triclinic C9H8BrNO (P-1, #2) by rVV10 => formation energy from the elements -0.13 eV atom⁻¹